{"compound": "unsupported (110) nanosheet comprising 8 cationic layers of orthorhombic Pca21-ZrO2", "system": "polarization along c, NH substituted for O on both surfaces, 3 per surface per 37 Å² cell", "method": "r2SCAN+rVV10", "remark": "not checked against measurements; sensitive to the arrangement of H; the k-mesh can miss a band edge", "E_EA from the bulk CB edge on the high-vacuum-level side of the film [eV]": 1.67, "E_vac − E_CBM(bulk) at the face with the lower vacuum level [eV]": 1.21}
{"compound": "unsupported (010) nanosheet comprising 6 cationic layers of orthorhombic Pca21-HfO2", "system": "polarization along c, NH substituted for O on both surfaces, 2 per surface per 26 Å² cell", "method": "r2SCAN+rVV10", "remark": "not checked against measurements; sensitive to the arrangement of H; the k-mesh can miss a band edge", "electron affinity from the bulk CBM, averaged over both surfaces [eV]": 0.96}
{"compound": "unsupported (111) nanosheet comprising 5 cationic layers of orthorhombic Pca21-Hf0.5Zr0.5O2", "system": "polar axis c, Hf and Zr in alternate planes, in-plane lattice relaxed, with areas as cut, with 1 × (OH⁻ added on the positive face and H⁺ added on the negative face) per 45 Å² cell", "method": "one-shot HSE06 on r2SCAN+rVV10 orbitals and geometries", "remark": "not checked against measurements; sensitive to the arrangement of H; the k-mesh can miss a band edge", "bulk-referenced electron affinity (positive polarization face) [eV]": 1.55, "electron affinity from the bulk CBM at the negative polar surface [eV]": 1.44}